Calculated properties

HISS predicts that tetragonal Ta₂Si (ditantalum silicide) (I4/mcm) (under uniaxial strain of -1.2% in the [100] direction) has a lowest optical phonon at the zone centre (negative if imaginary) of 102.1 cm⁻¹. SevenNet-l3i5 (machine-learned potential) predicts that Co4Rh (I4/m) (+2% biaxial strain in the (001) plane) has a lowest optical phonon at the zone centre (negative if imaginary) of 145.8 cm⁻¹. DFT-LDA gives orthorhombic Pd₂W (Immm) a lowest optical phonon at the zone centre (negative if imaginary) of 123.8 cm⁻¹. rigid-ion Morse (force field) gives rhombohedral Mg₃O₅Zn₂ (R3̄m) a lowest optical phonon at the zone centre (negative if imaginary) of 98.70 cm⁻¹.